vacuum-separated ZrO2 (010) slab containing 6 cation planes and constructed from the non-centrosymmetric orthorhombic structure (space group Pca2_1), biaxially strained by -1.5%, bare surfaces, polar axis [001] / r2SCAN+rVV10 (remark: not checked against measurements) / surface energy (mean of both faces, relative to the equally strained crystal) 2.16 J/m² / energy relative to the bulk monoclinic (P21/c) phase without strain 639.7 meV per cation / energy of the equally strained crystal that it was cut from relative to the bulk monoclinic (P21/c) phase without strain 54.0 meV per cation / magnitude of the difference between its faces' vacuum levels 0.00 eV
unsupported (-101) nanosheet comprising 8 cationic layers of m-HfO2 (P21/c), bare slab subjected to a biaxial strain of +3% / r2SCAN+rVV10 (remark: not checked against measurements) / surface energy (mean of both faces, relative to the equally strained crystal) 1.66 J/m² / energy relative to the bulk monoclinic (P21/c) phase without strain 551.5 meV per cation / energy of the equally strained crystal that it was cut from relative to the bulk monoclinic (P21/c) phase without strain 75.2 meV per cation / magnitude of the difference between its faces' vacuum levels 0.00 eV